Within r2SCAN, hydrogen at the coincidence-lattice interface of copper (111) with the tantalum-terminated (0001) face of WC-type TaN (lowest-energy site, one solute atom per 0.66 nm², 4:3 surface unit cell match, twist angle 30°, TaN strain -0.6% and -0.6%) (remark: an idealized interface, with no sites tried inside the TaN) is found to have a shortest H-Ta distance from the solute of 1.94 Å, a shortest H-Cu distance from the solute of 2.12 Å, a net Bader charge of the H solute of -0.63 e and a V_Voronoi of the H solute of 8.7 Å3.
interstitial H at the coincidence interface of NiAl(110) with bcc Ta(110) (ground-state site, 1 solute atom / 0.70 nm², 2:3 surface-cell match, in-plane rotation 0°, strain in Ta 0.1% and 0.1%) was studied in r2SCAN (remark: an idealized interface, with no sites tried inside the Ta), where its shortest H-Ta distance from the solute equals 1.99 Å, its net Bader charge of the H solute equals -0.64 e and its V_Voronoi of the H solute equals 10.4 Å3.